First-principles data

formula & symmetry & functional & result \\
\hline
SrAu4Zn2 & I4/mmm & r2SCAN+rVV10 & density 12.74 g cm⁻³; E_hull (compound itself excluded from the hull) 26 meV atom⁻¹; cohesive energy 3.40 eV atom⁻¹; Fermi-level density of states 0.28 per eV per atom \\
PtTiO4 & Cmmm & DFT-r2SCAN & density 7.96 g cm⁻³; E_hull (compound itself excluded from the hull) 14 meV atom⁻¹; cohesive energy 5.58 eV atom⁻¹ \\
cubic K2SiH6 & Fm-3m & G0W0 with spin-orbit coupling & theoretical band gap 4.8 eV \\
NbO2F & Pmma & DFT-r2SCAN & ε_∞ 4.43; minimum optical vibrational frequency -85 cm⁻¹; highest Γ-point phonon frequency including LO–TO splitting 1018 cm⁻¹; maximum refractive index n over all polarization directions 2.36; maximum principal value of the niobium Born effective charge tensor 10.18 e \\